r2SCAN gives PdCoBaSb2 in P4/nmm a sizes of spin moments (with spin-orbit coupling, Co) of 1.82 μB.

r2SCAN predicts that Fe4TiHf in P-3m1 has a states at the Fermi level of 0.50 per eV per atom.

r2SCAN predicts that Ni3Ge in P63/mmc has a nearest neighbours (Ni–Ni) of 2.48 Å and a nearest neighbours (Ni–Ge) of 2.49 Å.

r2SCAN predicts that SnIn4Sr5 in P4/mmm has an electrons per atom (filled shells, In 5s) of 1.6, a band centre from the Fermi level (filled shells, In 5s) of -5.16 eV, an electrons per atom (filled shells, In 5p) of 2.6, a band centre from the Fermi level (filled shells, In 5p) of -1.22 eV, an electrons per atom (filled shells, Sn 5s) of 1.8 and a band centre from the Fermi level (filled shells, Sn 5s) of -7.06 eV.

r2SCAN gives CmP3O9·3H2O in P-6 a nearest neighbours (H–O) of 0.97 Å, a nearest neighbours (P–O) of 1.49 Å and a nearest neighbours (Cm–O) of 2.47 Å.

r2SCAN gives Pd6Cu5Au in Cmmm a nearest neighbours (Pd–Cu) of 2.54 Å and a nearest neighbours (Pd–Au) of 2.68 Å.

r2SCAN+rVV10 predicts that TcCs2Br4Cl2 in C2/m has an electron mass (along a) of 8.4 m_e and an electron mass (along b) of 16 m_e.

r2SCAN predicts that Ta3LaBa3O12 in R3m has a mean Bader charge (Ba) of 1.59 e, a mean Bader charge (La) of 2.22 e, a mean Bader charge (Ta) of 2.95 e and a mean Bader charge (O) of -1.32 e.

r2SCAN gives Y6AsN2S2 in C2/m a unscreened plasma energy of free electrons of 3.00 eV, a least unscreened plasma energy over polarisations of 2.48 eV, a lowest plasmon of 12.70 eV, a plasmonic quality −ε1/ε2 at 633 nm of 0.04, a sunlight absorbed by an opaque piece of 58 % and a daylight through a 10 nm film of 58 %.

r2SCAN predicts that Mo8W3Ta in Cmmm has a formation energy of -0.04 eV per atom.

r2SCAN+rVV10 predicts that Sr2IrSi in R3m has an electrons per atom (filled shells, Ir 5d) of 8.4, a band centre from the Fermi level (filled shells, Ir 5d) of -2.84 eV, an electrons per atom (filled shells, Si 3p) of 3.2 and a band centre from the Fermi level (filled shells, Si 3p) of -3.30 eV.

r2SCAN predicts that AuPd3B in Pm-3m has an electrons per atom (filled shells, Pd 4d) of 9.2, a band centre from the Fermi level (filled shells, Pd 4d) of -3.08 eV, an electrons per atom (filled shells, Au 5d) of 9.8, a band centre from the Fermi level (filled shells, Au 5d) of -3.37 eV, an electrons per atom (filled shells, B 2p) of 2.3 and a band centre from the Fermi level (filled shells, B 2p) of -4.93 eV.

r2SCAN gives IrNiVTa in Pmmm a unscreened plasma energy of free electrons of 4.79 eV, a least unscreened plasma energy over polarisations of 4.51 eV, a lowest plasmon of 15.74 eV, a sunlight absorbed by an opaque piece of 37 %, a daylight through a 10 nm film of 15 % and a width of hyperbolic range of 0.00 eV.

r2SCAN predicts that GaZn2Sc2 in P4/mbm has a formation energy of -0.45 eV per atom.

r2SCAN gives FeMnB3 in Cmcm a field gradient Vzz (Mn) of 2.50 ×10²¹ V/m², a field gradient's asymmetry (Mn) of 0.08, a quadrupole coupling size (Mn) of 20.0 MHz, a highest NQR line (Mn) of 5.98 MHz, a field gradient Vzz (Fe) of -4.03 ×10²¹ V/m² and a field gradient's asymmetry (Fe) of 0.49.

r2SCAN+rVV10 predicts that Fr2NaLuI6 in Fm-3m has an energy above hull of 4 meV/atom, a density of 5.34 g/cm³ and a formation energy with spin-orbit coupling of -1.622 eV/atom.

r2SCAN predicts that Ir2RuV3 in P4/mmm has an electrons per atom (filled shells, V 3d) of 3.8, a band centre from the Fermi level (filled shells, V 3d) of -2.30 eV, an electrons per atom (filled shells, Ru 4d) of 7.3, a band centre from the Fermi level (filled shells, Ru 4d) of -3.03 eV, an electrons per atom (filled shells, Ir 5d) of 7.9 and a band centre from the Fermi level (filled shells, Ir 5d) of -3.63 eV.

r2SCAN gives V5GeB2 in I4/mcm a resistivity times mean free path along worst axis of 17.6 ×10⁻¹⁶ Ω m².

r2SCAN gives ZnBaLiKF6 in F-43m a distance to the next valence band of 0.00 eV.

r2SCAN+rVV10 predicts that ZnCsPS4 in P21/m has a volume of 26.7 Å³ per atom.

r2SCAN gives ZrTi4Ru5 in P4/mmm a permittivity at 633 nm (ε1) of 21 and a permittivity at 633 nm (ε2) of 36.

r2SCAN gives La2Cr2Ge2N in C2/m a resistivity times mean free path along worst axis of 189 ×10⁻¹⁶ Ω m².

r2SCAN gives IrRhCr4 in F-43m a magnetic moment of 0.00 μB per atom.

r2SCAN gives CoCa3Sr in P21/m a states at the Fermi level of 0.71 per eV per atom.

r2SCAN+rVV10 shifted to the HSE06 gap predicts that Ba2SrAs2 in P-3m1 has a refractive index at 589 nm (across c) of 3.29 and a refractive index at 589 nm (along c) of 3.02.

r2SCAN predicts that Sc7Sb in Fm-3m has a magnetic moment of 0.39 μB per atom.

r2SCAN gives HfSi2 in Fddd (remark: metallic, and in good metals electrons carry most of the heat) a bulk over shear modulus of 1.27, a longitudinal sound speed of 5.97 km/s, a transverse sound speed of 3.69 km/s, a mean sound speed of 4.07 km/s, a Debye temperature of 482 K and a minimum lattice thermal conductivity of 1.2 W/(m K).

r2SCAN predicts that OsNiNpU in F-43m has a theoretical band gap with spin-orbit coupling of 0.00 eV.

r2SCAN gives AgPt3Sr2Si4 in P-4m2 an electrons per atom (filled shells, Pt 5d) of 9.0, a band centre from the Fermi level (filled shells, Pt 5d) of -4.08 eV, an electrons per atom (filled shells, Ag 4d) of 9.7, a band centre from the Fermi level (filled shells, Ag 4d) of -5.69 eV, an electrons per atom (filled shells, Si 3p) of 3.1 and a band centre from the Fermi level (filled shells, Si 3p) of -3.47 eV.

r2SCAN+U predicts that MgMn2O9P2 in Pnma has an effective density of valence states at 300 K of 2.5e+20 per cm³, a distance to the next valence band of its spin of 0.00 eV and a distance to the valence top of the other spin of 1.14 eV.

r2SCAN predicts that Y2Pd7Al12 in P-6 has a plasma frequency of 3.46 eV, a rms Fermi velocity of 6.15 ×10⁵ m/s, a resistivity times mean free path of 26.8 ×10⁻¹⁶ Ω m², a lowest plasma frequency of 2.08 eV, a highest plasma frequency of 5.22 eV and a resistivity times mean free path along best axis of 12.3 ×10⁻¹⁶ Ω m².

r2SCAN predicts that Al6MoTi in P4/mmm has a unscreened plasma energy of free electrons of 1.97 eV, a lowest plasmon of 17.66 eV, a sunlight absorbed by an opaque piece of 47 %, a daylight through a 10 nm film of 20 %, a width of hyperbolic range of 0.00 eV and a mean interband ε2 from 800 to 2500 nm of 21.